Computed values

Compound; System; Theory; Remark; Result
cleavage of Si2Cl6* into SiCl2SiCl3* and Cl* on CoSi(100) with Co/Si termination and 6.8 preadsorbed Cl per nm²; 1.17 nm² cell; harmonic transition-state theory on RPBE//rev-vdW-DF2; "may be too fast, as any rise to the separated fragments isn't counted; the reactant is unbound in this method, so this means little"; "log10 of the forward rate constant in s⁻¹ at 200 °C -31.7; log10 of the forward rate constant in s⁻¹ at 300 °C -24.2; log10 of the forward rate constant in s⁻¹ at 400 °C -19.0"
rutile magnesium difluoride; Bi incorporated on the Mg sublattice (BiMg); r2SCAN with HSE06 band edges; such peaks were too low in GaN; free-to-bound emission peak (radiative hole capture, initial q = 0) 4.96 eV
PtO(cod) adsorbed on Pt(111); cod: 1,5-cyclooctadiene; rev-vdW-DF2; -; "total net Bader charge summed over the adsorbate atoms 0.01 e; adsorption-induced work function shift Δφ for a surface area of 1.69 nm² per adsorbate -1.32 eV; largest harmonic frequency of the adsorbed species 3051 1/cm"
pseudomorphic 2 ML Pd/Cu(100); -; GGA-PBEsol; the added element's arrangement is assumed; work function 5.36 eV